r2SCAN predicts that H_O-doped MgZnO₂ (Pmc21) at 6.25% site fraction, 2.6×10²¹ H/cm³ (ordered alloy, periodic array of neutral dopants, site beside 2 Mg and 2 Zn, at the undoped r2SCAN lattice, site symmetry m) (remark: not checked against measurements; another form is close in energy, and other methods may prefer it) has a change from spin-orbit coupling in the Fermi level's depth in the band (undoped host with as many electrons in rigid bands) of -0.001 eV.

r2SCAN predicts that In2O3 (Ia-3) with Te on 3.12% of the In sites (9.5×10²⁰ cm⁻³) (periodic array of neutral dopants, site beside 6 O, at the undoped r2SCAN lattice, site symmetry 3) (remark: not checked against measurements; another form is close in energy, and other methods may prefer it) has a change from spin-orbit coupling in the Fermi level's depth in the band (undoped host with as many electrons in rigid bands) of -0.001 eV.

r2SCAN gives GaAlAs₂ (P-4m2) with a substitutional Zn concentration of 3.4×10²⁰/cm³ (3.12% of Ga lattice sites) (ordered alloy, periodically repeated neutral dopants, lattice constants fixed at the undoped r2SCAN values) (remark: not checked against measurements) a change from spin-orbit coupling in the Fermi level's depth in the band (undoped host with as many holes in rigid bands) of 0.074 eV.

r2SCAN gives BP (F-43m) with C on 6.25% of the B sites (2.7×10²¹ cm⁻³) (periodic array of neutral dopants, at the undoped r2SCAN lattice) (remark: not checked against measurements) a change from spin-orbit coupling in the Fermi level's depth in the band (undoped host with as many electrons in rigid bands) of 0.000 eV.

r2SCAN predicts that InSb:Ca (F-43m, N_Ca = 4.5×10²⁰ cm⁻³, 3.12% of In sites) (periodic doping with neutral atoms, cell held at the pristine r2SCAN+rVV10 size and shape) (remark: not checked against measurements) has a change from spin-orbit coupling in the Fermi level's depth in the band (undoped host with as many holes in rigid bands) of 0.161 eV.

r2SCAN gives SiGe (F-43m) with 6.25% of the Ge atoms replaced by Zn (1.5×10²¹ cm⁻³) (ordered alloy, periodically repeated neutral dopants, lattice constants fixed at the undoped r2SCAN values) (remark: not checked against measurements) a change from spin-orbit coupling in the Fermi level's depth in the band (undoped host with as many holes in rigid bands) of 0.057 eV.

r2SCAN predicts that BAs:Te (F-43m, N_Te = 5.7×10²⁰ cm⁻³, 1.56% of As sites) (periodic dopants in charge state q = 0, undoped lattice parameters from r2SCAN) (remark: not checked against measurements) has a change from spin-orbit coupling in the Fermi level's depth in the band (undoped host with as many electrons in rigid bands) of -0.001 eV.

r2SCAN gives GaP (F-43m) with Zn on 1.56% of the Ga sites (3.9×10²⁰ cm⁻³) (periodic array of neutral dopants, at the undoped r2SCAN lattice) (remark: not checked against measurements) a change from spin-orbit coupling in the Fermi level's depth in the band (undoped host with as many holes in rigid bands) of 0.026 eV.

r2SCAN predicts that O-doped InN (P63mc, 1.39% of N sites substituted, 4.5×10²⁰ cm⁻³) (periodic dopants in charge state q = 0, undoped lattice parameters from r2SCAN) (remark: not checked against measurements) has a change from spin-orbit coupling in the Fermi level's depth in the band (undoped host with as many electrons in rigid bands) of -0.003 eV.

r2SCAN predicts that GaP:Zn (F-43m, N_Zn = 7.7×10²⁰ cm⁻³, 3.12% of Ga sites) (periodic dopants in charge state q = 0, undoped lattice parameters from r2SCAN) (remark: not checked against measurements) has a change from spin-orbit coupling in the Fermi level's depth in the band (undoped host with as many holes in rigid bands) of 0.026 eV.

r2SCAN gives ZnSe:Li (F-43m, N_Li = 6.9×10²⁰ cm⁻³, 3.12% of Zn sites) (periodic dopants in charge state q = 0, undoped lattice parameters from r2SCAN) (remark: not checked against measurements) a change from spin-orbit coupling in the Fermi level's depth in the band (undoped host with as many holes in rigid bands) of 0.086 eV.

r2SCAN predicts that InN (P63mc) with Ge on 2.78% of the In sites (8.9×10²⁰ cm⁻³) (periodic array of neutral dopants, at the undoped r2SCAN lattice) (remark: not checked against measurements) has a change from spin-orbit coupling in the Fermi level's depth in the band (undoped host with as many electrons in rigid bands) of -0.002 eV.

r2SCAN predicts that CdTe (F-43m) with Cu on 6.25% of the Cd sites (9.0×10²⁰ cm⁻³) (periodic array of neutral dopants, at the undoped r2SCAN+rVV10 lattice) (remark: not checked against measurements) has a change from spin-orbit coupling in the Fermi level's depth in the band (undoped host with as many holes in rigid bands) of 0.146 eV.

r2SCAN gives cubic SrTiO3 (Pm-3m) with Y on 12.5% of the Sr sites (2.1×10²¹ cm⁻³) (periodic array of neutral dopants, at the undoped r2SCAN lattice) (remark: not checked against measurements; forms that distort the whole host were lower) a change from spin-orbit coupling in the Fermi level's depth in the band (undoped host with as many electrons in rigid bands) of 0.010 eV.

r²SCAN on r²SCAN+rVV10 geometries gives 2H-MoSe₂ (P63/mmc) substitutionally doped with antimony to 6.7×10²⁰ cm⁻³ (2.08% of the selenium sites) (layered bulk crystal, periodically repeated neutral dopants, lattice parameters fixed at the undoped r2SCAN+rVV10 values) (remark: not checked against measurements) a change from spin-orbit coupling in the Fermi level's depth in the band (undoped host with as many holes in rigid bands) of 0.000 eV.